r²SCAN-L run on full-Heusler GaRu2Nb finished: density of states within about 0.2 eV of the Fermi energy = 0.058 states/eV per atom
MS0 run on orthorhombic Zn3MgSTe3 (Pmm2) finished: V/N = 27 Å³/atom
DFT (r2SCAN) run on orthorhombic Fe4Y2Si3Ge (Amm2), under biaxial strain of -1.2% in the (001) plane (remark: without LO-TO splitting) finished: ω_max(Γ) = 441 cm^-1
DFT (PBEsol) run on β-cristobalite SiO2 (I-42d) (remark: doubtful) finished: ν (Hill average) = 0.044 [experimental value: SiO2 (amorphous): Poisson's ratio = 0.17 (glass)]
DFT (r2SCAN) run on tetragonal Ga2Co (P4/mmm), under biaxial strain of +1% in the (110) plane finished: resistivity ρ at 300 K = 10 micro-ohm cm
PET-OMat-S (machine-learned potential) run on Cu3Al (Imm2) (remark: without LO-TO splitting) finished: ω_max(Γ) = 302 cm^-1
DFT-LDA run on C3S2 (Cmce), at 0.5 GPa (remark: doubtful: it relaxed to a cell whose proportions differ from the given one's by over 8%) finished: min. optical phonon freq. at Γ (imag. as negative) = 42.91 cm^-1
DFT-LDA run on Ge2S3Se (Pm), +2% biaxial strain in the (100) plane finished: ΔE vs. the undeformed cell = 8.307 meV/atom, average of the two in-plane principal stresses (tension taken as positive) = 3.325 GPa